clean Mo(110), MoO2Cl2 adsorbed, 1.12 nm² surface unit cell by optB88-vdW//r2SCAN+rVV10 (remark: not checked against measurements; a structure isn't fully relaxed; the adsorbed molecule has a nearly broken bond) → molecular adsorption energy (negative if bound) -4.52 eV
Ni(111) with adsorbed CH3CH2CH2 by rev-vdW-DF2 (remark: this method missed its lab check) → formation energy ΔE_f with respect to gaseous CH4 and H2 1.60 eV
reaction GaOI(g) + e⁻ → GaI⁺(g) + O⁻(g) + e⁻ by r2SCAN-D4//ωB97X-D3(BJ) (remark: not checked against measurements) → thermodynamic threshold (T = 0 K) 10.98 eV
amorphous Ta2O5 with 4.7 OH per nm², band of the torsion of OH bonded to Ta (mixed with the Ta-O stretch of OH bonded to Ta; one mode per cell), 1.3 nm² cell by rev-vdW-DF2 (remark: not checked against measurements; one small patch, and a learned potential made the glass) → infrared intensity I_⊥ (per cell, field perpendicular to the surface plane) 34 km/mol
B2 ruthenium aluminide, (111) surface orientation, in-plane transport direction orthogonal to [10-1], no grain boundaries, purely diffuse surface scattering by r2SCAN + a Boltzmann size-effect model (remark: not checked against measurements; its bulk resistivity comes from a calculation that missed its lab check) → resistivity of a 5 nm wide square wire at 295 K 18.6 μΩ·cm, resistivity of a 10 nm wide square wire at 295 K 12.5 μΩ·cm, resistivity of a 20 nm wide square wire at 295 K 9.44 μΩ·cm
HfO2:Y (Pca2₁, 6.25% cation-site substitution, 1.56% of O sites vacant for charge balance), no applied stress, one quasirandom Hf30Y2O63 supercell, single-domain homogeneous reversal by way of the T phase (P4_2/nmc) by r2SCAN+rVV10 (remark: the tetragonal structure is distorted) → switched charge density along c divided by two (P_s) 49.0 μC/cm2, mean anion displacement relative to the cations 0.534 angstrom, average effective charge carried by an anion during switching -1.95 e
am-In2O3, O atom (bonded to 3 In; 3.08 Å from the defect) at an O vacancy (charge +2; the missing O was bonded to 4 In; nearest metals In at 2.2 Å, In at 2.4 Å, In at 2.4 Å, In at 2.7 Å and In at 4.0 Å) by HSE06 on r2SCAN geometries (remark: such values missed their lab check; a learned potential made the glass) → C_Q (e²qQ/h) of ¹⁷O 4.92 MHz
deprotonation of aqueous C3H6NO3⁻ to give C3H5NO3²⁻ and H⁺, ligand, in any protonation state: L-serinate by ωB97M-V/SMD//B3LYP-D4 with no outer waters and a literature proton hydration energy (remark: this method missed its lab check; the method's mean absolute error on like measurements is 3.0 log units) → pK_a at 25 °C 23.7, standard Gibbs free energy of reaction at 25 °C 135.1 kJ/mol
bare non-crystalline InGaZnO4, surface O atom (bonded to 2 Ga, and to Hf of the adsorbate; 0.2 Å below the adsorbate-free surface's top heavy atom) beside intact adsorbed HfCp(NMe2)3, θ = 0.86 nm⁻² by r2SCAN+rVV10 (remark: one small patch, and a learned potential made the glass) → min. O-Ga bond distance 1.83 angstrom, maximum bond distance r_max(O–Ga) 2.12 angstrom, substrate–adsorbate bond distance d(O–Hf) 2.09 angstrom
In–P bond oxidation in In(OH)2(H2O)-PH2 (InP model cluster) by aqueous HO2⁻, 3 more waters included explicitly, 1 mol dm⁻³ etchant, oxidation proceeds stepwise by r2SCAN-D4/SMD//B3LYP-D4 (remark: this method missed its lab check; includes the metal's uptake of water; the metal may hold too few waters) → Gibbs energy of the third intermediate relative to the separated reactants (with the bond whole and a new group other than water on the metal after the oxidant has split, 25 °C) -325.3 kJ/mol, G_rel of the 4th TS (In–P bond-breaking step, 25 °C, separated reactants as reference) -313.5 kJ/mol, relative free energy of the product complex (PC) at 25 °C, with the sum of the isolated reactants set to zero -337.1 kJ/mol
aqueous conversion of [MoO2F(OH)(H2O)2] (distorted octahedral, singlet) to [MoO2F(OH)] (tetrahedral, singlet), water in the balanced reaction taken as liquid by ωB97M-V/SMD//B3LYP-D4 with no outer waters (remark: not checked against measurements) → Gibbs energy change under standard-state conditions at 25 °C 7.9 kJ/mol
HfO2 (hafnium oxide) (Pca21, orthorhombic), Ta dopant on a Hf site, total spin moment of 0 μB in the -3 charge state and 1 μB in the -4 charge state by HISS (remark: such values missed their lab check) → E_rel (q = -3, from the q = -4 geometry) 1.33 eV, S_HR in charge state -3, from the geometry of charge state -4 62, effective phonon energy at charge -3, -3/-4 configuration coordinate 18 meV, E_rel (q = -4, from the q = -3 geometry) 1.01 eV, S_HR in charge state -4, from the geometry of charge state -3 53, effective phonon energy at charge -4, -3/-4 configuration coordinate 14 meV
gas-phase reaction Hf(MeCp)2Me(OMe) + H2O → Hf(MeCp)Me(OH)(OMe) + MeCpH by CCSD(T)//PBE0-D3(BJ) (remark: not checked against measurements) → ΔrH(298 K) 8.9 kJ/mol
cubic BAs (F-43m), vacancy of As, in its lowest form at each charge by HSE06 (remark: the same atoms are lower as another defect; not checked against measurements) → defect relaxation volume for q = 0 -2.3 Å³, lower bound over defect orientations of the formation energy change per unit tensile biaxial strain in the (001) plane, defect charge 0 9 meV/%, (dE_f/dε_∥)_max over orientations, (001) biaxial strain, tension positive, q = 0 42 meV/%, strain derivative of the defect formation energy for uniaxial stress along [110] (tensile strain positive), charge state 0, minimum over defect orientations -31 meV/%, rate of change of the formation energy with uniaxial-stress tensile strain along [110], q = 0, highest value over orientations 40 meV/%
Ge3LaOs (I4mm, tetragonal), r2SCAN-relaxed structure by PBEsol + Boltzmann transport with a constant mean free path (remark: the same calculation in r2SCAN missed its lab check) → 1/(e·abs(mean R_H)) at 295 K 9.83 ×10²² cm⁻³, Hall-effect mobility at 295 K per nm of carrier mean free path 0.322 cm² V⁻¹ s⁻¹
GaF3(01-12) at its fivefold site, reaction Ga(OCH3)* + F* + CH3OH(g) → Ga(OCH3)2* + HF(g) at a top Ga atom (originally bonded to 5 F), 2.01 nm² cell by HSE06-D3(BJ)//r2SCAN+rVV10 (remark: not checked against measurements; a state may be metastable) → reaction energy of the ligand uptake step 0.26 eV
beta-silicon nitride (P63/m, hexagonal), Rh dopant on a Si site, ground-state structure at each charge state q by DD-r2SCAN (remark: the supercell may bias an open shell's anisotropy; not checked against measurements) → min eig(P_ij), elastic dipole tensor, q = -1, E_F − E_VBM = 0 (positive for expansion) 4.2 eV, middle eigenvalue of the elastic dipole tensor, charge state -1, E_F at the valence band maximum (positive for lattice expansion) 18.5 eV, largest principal value of the elastic dipole tensor in charge state -1 with the Fermi level at the VBM (positive for lattice expansion) 22.1 eV
gaseous Ru(allyl)I(CO)2, name: (allyl)dicarbonyliodoruthenium by ωB97M-V without VV10//ωB97X-D3(BJ) (remark: not checked against measurements) → isotropic static electronic polarizability 20.7 Å³
α-cristobalite SiO2(101) with 4.9 OCH3 per nm², surface O atom (bonded to C and Si; 0.8 Å below the surface's top heavy atom; one of 4 alike) by HSE06 ΔSCF on r2SCAN+rVV10 geometries (remark: its lab check passed, but had no case like this) → vacuum-referenced O 1s core-level binding energy calibrated against one experimental peak 537.03 eV, O 1s BE shift from the substrate signal 0.23 eV
4H-silicon carbide, B interstitial, spin magnetic moments of 0 and 1 μB in charge states +1 and 0, respectively, metastable in charge state +1 by r2SCAN (remark: one charge is never the lowest (negative U); such energies were too low in their lab check) → vertical luminescence energy for conduction-band electron capture, initial defect charge +1 0.55 eV, vertical optical transition energy for electron ionization at q = 0 1.48 eV, vertical emission energy for radiative capture of a hole by the defect in charge state 0 1.13 eV, vertical valence-band-to-defect transition energy, initial charge +1 2.05 eV
the (101)[010] symmetric tilt grain boundary in rutile TiO2 by HSE06 (remark: not checked against measurements; may depend on the cell's size; a lower structure may exist) → work of separation 2.22 J/m^2
gas-phase reaction [Nb(OMe)5]2 → 2 Nb(OMe)5 by r2SCAN-D4//PBE0-D3(BJ) (remark: not checked against measurements) → dissociation enthalpy at 298 K 133.2 kJ/mol
single gas-phase pair of neutral Fe and Ta atoms, lowest electronic state located, positive if the negative end points away from Ta by scalar-relativistic r2SCAN → μ(R = 1.3 Å) 0.27 D, μ(R = 1.4 Å) 0.51 D, μ(R = 1.5 Å) 0.77 D, μ(R = 1.6 Å) 0.99 D, μ(R = 1.8 Å) 0.67 D
CH2CH* → C2H2* + H* on the Mo/N-terminated β-Mo2N(001) surface by RPBE//rev-vdW-DF2 → E_TS − E_IS, with the adsorbed reactant as initial state 0.37 eV
surface reaction SiH3F_ads → SiH3_ads + F_ads on NiSi(111), Ni/Si termination by harmonic transition-state theory on r2SCAN+rVV10//rev-vdW-DF2 (remark: the same calculation in rev-vdW-DF2 missed its lab check on barriers) → log10(k_1/s⁻¹), forward step, T = 200 °C 5.1, log10(k_1/s⁻¹), forward step, T = 300 °C 6.3, log10(k_1/s⁻¹), forward step, T = 400 °C 7.1, 300 °C reverse rate constant per site at unit coverages, log10(k/s⁻¹) -5.9, reactive sticking coefficient at 300 °C (log10) -6.0
amorphous 2:3:1 indium-gallium-zinc oxide, O atom (bonded to 2 In, 1 Ga and 1 Zn; 3.99 Å from the defect) at interstitial H (charge -1; as H on metal; nearest metals Ga at 1.8 Å, In at 2.0 Å, Ga at 2.8 Å, Ga at 3.0 Å and Ga at 3.2 Å) by LAK on r2SCAN geometries (remark: such values missed their lab check; a learned potential made the glass; usually not the lowest form at this charge) → C_Q (e²qQ/h) of ¹⁷O -3.25 MHz
single gas-phase pair of neutral Fe and Ga atoms, for the lowest-energy unrestricted determinant found by scalar-relativistic r2SCAN → S² expectation value at an internuclear distance of 2 Å 4.04, S² expectation value at an internuclear distance of 2.2 Å 4.16
CH2C(C)CCH* dissociation to CH2CC* + CHC* over the Ru/Si-terminated CsCl-type RuSi(110) slab by r2SCAN+rVV10//rev-vdW-DF2 (remark: the same calculation in rev-vdW-DF2 missed its lab check) → E_TS − E_IS, with the adsorbed reactant as initial state 1.31 eV
SnF4(001), reaction SnCl* + F* + SiCl4(g) → SnCl2* + SiFCl3(g) at a top Sn atom (originally bonded to 6 F), 1.65 nm² cell by HSE06-D3(BJ)//r2SCAN+rVV10 (remark: not checked against measurements; a state may be metastable) → reaction energy of the ligand uptake step -0.18 eV
gaseous Zn(OSiH3)⁻, singlet, anion of: (siloxo)zinc by ωB97X-D3(BJ) → Hirshfeld atomic charge of Zn -0.30 e, Hirshfeld charge on the siloxo ligand -0.70 e
SnBrI2 + I⁺ + 2e⁻ channel in the electron ionization of gas-phase SnBrI3 by PBE0-D3(BJ)//ωB97X-D3(BJ) (remark: not checked against measurements) → thermodynamic threshold (T = 0 K) 12.64 eV
zinc-blende gallium phosphide (F-43m, cubic), Fe dopant on a Ga site by r2SCAN with HSE06 band edges (remark: this method missed its lab check) → highest stable charge q 0.00 e, lowest value of q among the stable charge states -2 e